HSE06 hybrid DFT run on m-hafnium(IV) oxide, N–H defect pair (N_i–H_i), net magnetization 0 μB (q = +2), 1 μB (q = +1), metastable geometry for q = +2 (remark: one charge is never the lowest (negative U)) finished: mass-weighted displacement ΔQ between the charge states (+2/+1) = 5.36 amu^½ Å, largest displacement of an atom between the charge states (+2/+1) = 0.65 Å
DD-r2SCAN run on α-quartz silicon(IV) oxide (space group P3221), Ir interstitial defect, net magnetization 0 μB (q = -1), 1 μB (q = -2), metastable geometry for q = -1 finished: mass-weighted displacement ΔQ between the charge states (-1/-2) = 5.05 amu^½ Å, largest displacement of an atom between the charge states (-1/-2) = 0.34 Å
r2SCAN meta-GGA run on elemental silicon (Si), Sc interstitial defect, net spin moment: 0 μB for charge +3, 1 μB for charge +2 (remark: one charge would lose its carrier to a band) finished: mass-weighted displacement ΔQ between the charge states (+3/+2) = 0.70 amu^½ Å, largest displacement of an atom between the charge states (+3/+2) = 0.04 Å
DD-r2SCAN run on gallium mononitride (GaN), H–vacancy defect pair (H_i–V_Ga), net spin moment: 1 μB for charge +1, 2 μB for charge 0 (remark: the spin is unsure; may be a broken-symmetry spin state) finished: mass-weighted displacement ΔQ between the charge states (+1/0) = 1.96 amu^½ Å, largest displacement of an atom between the charge states (+1/0) = 0.21 Å
r2SCAN meta-GGA run on hexagonal La2O3 (space group P-3m1), Mn on La's site, net spin 1 μB at charge +3 and 2 μB at charge +2 (remark: the spin is unsure; may be a broken-symmetry spin state; one charge would lose its carrier to a band) finished: mass-weighted displacement ΔQ between the charge states (+3/+2) = 2.35 amu^½ Å, largest displacement of an atom between the charge states (+3/+2) = 0.20 Å
HISS run on InGaZnO4 (space group P2/m), vacancy of In, with its cations ordered, on the In site with 6 O neighbours at a mean 2.19 Å, net spin 2 μB at charge -1 and 1 μB at charge -2 (remark: one charge is never the lowest (negative U)) finished: mass-weighted displacement ΔQ between the charge states (-1/-2) = 3.14 amu^½ Å, largest displacement of an atom between the charge states (-1/-2) = 0.21 Å
HISS run on 4H-carborundum, Cu at the Si position, hexagonal Si site, spin moment 3 μB in charge state 0 and 2 μB in charge state -1 finished: mass-weighted displacement ΔQ between the charge states (0/-1) = 0.82 amu^½ Å, largest displacement of an atom between the charge states (0/-1) = 0.06 Å
HISS run on monoclinic ZrO2 (space group P21/c), Te on O's site, on the O site with 3 Zr neighbours at a mean 2.09 Å, net spin 0 μB at charge +8 and 1 μB at charge +7 (remark: it has rearranged away from the named sites; one charge is never the lowest (negative U); an unsure charge correction) finished: mass-weighted displacement ΔQ between the charge states (+8/+7) = 7.00 amu^½ Å, largest displacement of an atom between the charge states (+8/+7) = 0.87 Å